{"compound": "gaseous Ru(dmpd)⁻", "system": "triplet, anion of: (2,4-dimethylpentadienyl)ruthenium", "method": "PBE0-D3(BJ)//ωB97X-D3(BJ)", "remark": "the singlet is spin-contaminated, so the true gap is probably about twice this", "ΔE_elec(singlet − triplet) [eV]": 0.27}
{"compound": "gaseous WH2Cl3⁻", "system": "triplet, anion of: trichlorodihydridotungsten", "method": "ωB97M-V//ωB97X-D3(BJ)", "remark": "the singlet is spin-contaminated, so the true gap is probably about twice this", "ΔE_elec(singlet − triplet) [eV]": 0.31}
{"compound": "gaseous NbS⁻", "system": "triplet, anion of: niobium monosulfide", "method": "r2SCAN-D4//ωB97X-D3(BJ)", "remark": "the singlet is spin-contaminated, so the true gap is probably about twice this; a ground state's spin is unsure", "ΔE_elec(singlet − triplet) [eV]": 0.25}
{"compound": "gaseous WF2Cl2", "system": "name: dichlorodifluorotungsten", "method": "B2GP-PLYP-D3(BJ)//ωB97X-D3(BJ)", "ΔE_elec(singlet − triplet) [eV]": 0.17}
{"compound": "gaseous RuH⁻", "system": "triplet, anion of: ruthenium monohydride", "method": "r2SCAN-D4//ωB97X-D3(BJ)", "remark": "the singlet is spin-contaminated, so the true gap is probably about twice this", "ΔE_elec(singlet − triplet) [eV]": 0.46}
{"compound": "gaseous ZrEtCl", "system": "name: chloro(ethyl)zirconium", "method": "PBE0-D3(BJ)//ωB97X-D3(BJ)", "remark": "the singlet is spin-contaminated, so the true gap may differ much; a ground state's spin is unsure", "ΔE_elec(singlet − triplet) [eV]": 0.17}
{"compound": "gaseous Ir(C5Me5)", "system": "name: (pentamethylcyclopentadienyl)iridium", "method": "r2SCAN-D4//ωB97X-D3(BJ)", "remark": "a ground state's spin is unsure", "ΔE_elec(singlet − triplet) [eV]": 0.12}
{"compound": "gaseous Ru(PH3)", "system": "name: (phosphine)ruthenium", "method": "ωB97M-V//ωB97X-D3(BJ)", "remark": "the singlet is spin-contaminated, so the true gap is probably about twice this; a species has a lower, rearranged form", "ΔE_elec(singlet − triplet) [eV]": 0.31}
{"compound": "gaseous Mo(CO)(PF3)", "system": "name: carbonyl(trifluorophosphine)molybdenum", "method": "PBE0-D3(BJ)//ωB97X-D3(BJ)", "remark": "the singlet is spin-contaminated, so the true gap may differ much; a ground state's spin is unsure", "ΔE_elec(singlet − triplet) [eV]": 0.13}
{"compound": "gaseous RuS2", "system": "name: ruthenium disulfide", "method": "r2SCAN-D4//ωB97X-D3(BJ)", "remark": "the singlet is spin-contaminated, so the true gap is probably about twice this; a ground state's spin is unsure", "ΔE_elec(singlet − triplet) [eV]": 0.15}
{"compound": "gaseous MoH2F3⁻", "system": "triplet, anion of: trifluorodihydridomolybdenum", "method": "B2GP-PLYP-D3(BJ)//ωB97X-D3(BJ)", "remark": "the singlet is spin-contaminated, so the true gap may differ much", "ΔE_elec(singlet − triplet) [eV]": 0.22}
{"compound": "gaseous TiCl2I⁻", "system": "triplet, anion of: dichloroiodotitanium", "method": "r2SCAN-D4//ωB97X-D3(BJ)", "remark": "the singlet is spin-contaminated, so the true gap is probably about twice this", "ΔE_elec(singlet − triplet) [eV]": 0.28}
{"compound": "gaseous MoCl3(NH2)", "system": "name: amidotrichloromolybdenum", "method": "r2SCAN-D4//ωB97X-D3(BJ)", "remark": "the singlet is spin-contaminated, so the true gap is probably about twice this", "ΔE_elec(singlet − triplet) [eV]": 0.33}
{"compound": "gaseous Sn(CF3)⁻", "system": "triplet, anion of: (trifluoromethyl)tin", "method": "PBE0-D3(BJ)//ωB97X-D3(BJ)", "remark": "the singlet is spin-contaminated, so the true gap is probably about twice this", "ΔE_elec(singlet − triplet) [eV]": 0.23}
{"compound": "gaseous Ir(C2H4)⁺", "system": "triplet, cation of: (ethylene)iridium", "method": "ωB97M-V//ωB97X-D3(BJ)", "remark": "the singlet is spin-contaminated, so the true gap is probably about twice this", "ΔE_elec(singlet − triplet) [eV]": 0.25}
{"compound": "gaseous Ge(SiH3)⁻", "system": "triplet, anion of: (silyl)germanium", "method": "B2GP-PLYP-D3(BJ)//ωB97X-D3(BJ)", "remark": "the singlet is spin-contaminated, so the true gap is probably about twice this", "ΔE_elec(singlet − triplet) [eV]": 0.23}